First-principles data

formula	case	functional	remark	result
SiMe4 adsorbed on a free monolayer of MoS2	molecular adsorption, coverage 0.72 nm⁻²	rev-vdW-DF2//r2SCAN+rVV10	not checked against measurements	binding energy to the surface (negative if bound) -0.34 eV
CF2 adsorbed on Si(100)-(2×1), with one F on each dimer atom	coverage 0.85 per nm², intact	rev-vdW-DF2//r2SCAN+rVV10	not checked against measurements; at best metastable, as a reacted form is lower in r2SCAN+rVV10	binding energy to the surface (negative if bound) -0.27 eV
clean alpha-phase Al<sub>2</sub>O<sub>3</sub>(0001) substrate after PH<sub>3</sub> adsorption	molecular adsorption, coverage 0.73 nm⁻²	HSE06-D3//r2SCAN+rVV10	not checked against measurements	binding energy to the surface (negative if bound) -1.07 eV
HI/Mo(110)	-	r2SCAN+rVV10//rev-vdW-DF2	the same calculation in rev-vdW-DF2 missed its lab check; some starts fell apart, so it may be short-lived	ΔE<sub>ads</sub> (negative for stable adsorption) -1.01 eV
PCl<sub>3</sub> on the Ru(0001) surface covered by one monolayer of H occupying fcc threefold hollows	molecular adsorption, coverage 0.99 nm⁻²	vdW-DF2	not checked against measurements	binding energy to the surface (negative if bound) -0.15 eV
SiMe3Cl adsorbed on bare θ-TaN(0001), ending in Ta	molecular adsorption, coverage 1.12 nm⁻²	r2SCAN+rVV10	this method missed its lab check; the surface is metastable, as it has a lower form; at best metastable, as a reacted form is lower in r2SCAN+rVV10	binding energy to the surface (negative if bound) -0.99 eV
HNEt2 adsorbed on bare Rh(111)	molecular adsorption, coverage 1.01 nm⁻²	rev-vdW-DF2	the same calculation in r2SCAN+rVV10 missed its lab check	binding energy to the surface (negative if bound) -1.45 eV
atomic H adsorbed on AlN(0001), with three F for every four top Al atoms	coverage 1.00 per nm²	r2SCAN+rVV10	not checked against measurements; the slab has an unscreened polarization field; a bond of the surface opens	binding energy to the surface (negative if bound) -0.84 eV; adsorption energy with respect to 1/2 H<sub>2</sub>(g) 1.50 eV
acetic acid adsorbed on α-cristobalite SiO2(101) with 4.9 Si-CH3 per nm²	molecular adsorption, coverage 0.61 nm⁻²	RPA+rSE@PBEsol//r2SCAN+rVV10	not checked against measurements	binding energy to the surface (negative if bound) -0.48 eV
IrF6 adsorbed on Ir(111) precovered with 5.8 F per nm²	1.03 nm² cell	r2SCAN+rVV10//rev-vdW-DF2	the same calculation in rev-vdW-DF2 missed its lab check on clean surfaces	ΔE<sub>ads</sub> (negative for stable adsorption) -2.86 eV; shift in adsorption energy vs. the clean surface (positive if weaker) 0.05 eV
BMe3 adsorbed on hydroxylated anatase TiO2(001), with 4.7 terminal OH per nm²	molecular adsorption, coverage 0.78 nm⁻²	ωB97M-V//r2SCAN+rVV10	not checked against measurements; the real surface's reconstruction is left out	binding energy to the surface (negative if bound) -0.51 eV
AlMe2(OiPr) adsorbed on β-Si3N4(0001) with 6.0 F and 6.0 NH per nm²	coverage 0.67 per nm², intact	HSE06-D3//r2SCAN+rVV10	not checked against measurements; counts from the monomer, though the vapour can be largely dimers; at best metastable, as a reacted form is lower in r2SCAN+rVV10	binding energy to the surface (negative if bound) -0.99 eV
CH<sub>3</sub>NH<sub>2</sub> on CsCl-structured RuSi(110), mixed Ru/Si termination	-	optB88-vdW//rev-vdW-DF2	the same calculation in rev-vdW-DF2 missed its lab check	ΔE<sub>ads</sub> (negative for stable adsorption) -1.16 eV; formation energy (gas-phase references: CH<sub>4</sub>, NH<sub>3</sub>, H<sub>2</sub>) -0.13 eV
HF(ads) on surface-fluorinated monoclinic-phase HfO<sub>2</sub>(-111) with 18.3 F per 100 Å²	molecular adsorption, coverage 0.76 nm⁻²	ωB97M-V//r2SCAN+rVV10	not checked against measurements; the surface is metastable, as it has a lower form; a bond of the surface opens	binding energy to the surface (negative if bound) -0.73 eV
SiF4 adsorbed on Si-terminated CoSi2(111)	-	r2SCAN+rVV10//rev-vdW-DF2	the same calculation in rev-vdW-DF2 missed its lab check	ΔE<sub>ads</sub> (negative for stable adsorption) -0.25 eV; formation energy (gas-phase references: HF, SiH<sub>4</sub>, H<sub>2</sub>) -5.78 eV
CH3CH2CH3 adsorbed on Ni/Si-terminated NiSi(111)	-	RPBE//rev-vdW-DF2	the same calculation in rev-vdW-DF2 missed its lab check	ΔE<sub>ads</sub> (negative for stable adsorption) 0.18 eV; formation energy relative to CH<sub>4</sub>(g) and H<sub>2</sub>(g) 1.78 eV
NH<sub>3</sub> adsorbed on fluorinated bixbyite Y<sub>2</sub>O<sub>3</sub>(111) with 9.3 F per nm²	molecular adsorption, coverage 0.52 nm⁻²	HSE06-D3//r2SCAN+rVV10	not checked against measurements; one of several forms of this termination	binding energy to the surface (negative if bound) -0.98 eV
Hhfac adsorbed on Cu(111)	Hhfac: hexafluoroacetylacetone (enol)	optB88-vdW//rev-vdW-DF2	the same calculation in rev-vdW-DF2 missed its lab check	ΔE<sub>ads</sub> (negative for stable adsorption) -0.66 eV; energy of formation from H<sub>2</sub>O(g), CH<sub>4</sub>(g), HF(g) and H<sub>2</sub>(g) 8.88 eV
acetylacetone (enol) adsorbed on bare InP(110)	coverage 0.68 per nm², intact	RPBE-D3//r2SCAN+rVV10	the same calculation in r2SCAN+rVV10 missed its lab check	binding energy to the surface (negative if bound) -0.75 eV
Si(nPr)(OMe)3 adsorbed on hydroxylated monoclinic ZrO2(-111), with 4.5 bridging OH per nm²	molecular adsorption, coverage 0.75 nm⁻²	RPBE-D3//r2SCAN+rVV10	not checked against measurements; a bond of the surface opens	binding energy to the surface (negative if bound) -1.59 eV
GaMe3 adsorbed on hydroxylated wurtzite ZnO(10-10), with 3.0 terminal OH, 3.0 bridging OH and 3.0 H2O per nm²	coverage 0.75 per nm², intact	ωB97M-V//r2SCAN+rVV10	not checked against measurements; a bond of the surface opens	binding energy to the surface (negative if bound) -1.02 eV
MoO2Cl2 adsorbed on bare amorphous InGaZnO4	coverage 0.86 per nm², intact	r2SCAN+rVV10	not checked against measurements; partly dissociated, with a bond stretched by over 18%; one small patch, and a learned potential made the glass; at best metastable, as a reacted form is lower in r2SCAN+rVV10	binding energy to the surface (negative if bound) -3.07 eV
EtSH adsorbed on W(110), with half a layer of O in threefold hollows (2×1)	molecular adsorption, coverage 0.88 nm⁻²	r2SCAN+rVV10	not checked against measurements; at best metastable, as a reacted form is lower in r2SCAN+rVV10	binding energy to the surface (negative if bound) -1.26 eV
MoF<sub>6</sub> adsorbed on the Si-terminated (10-11) surface of hexagonal MoSi<sub>2</sub>	-	r2SCAN+rVV10//rev-vdW-DF2	the same calculation in rev-vdW-DF2 missed its lab check; the surface itself rearranges	ΔE<sub>ads</sub> (negative for stable adsorption) -2.67 eV; formation energy with Mo(s), HF(g) and H<sub>2</sub>(g) as reference states -4.21 eV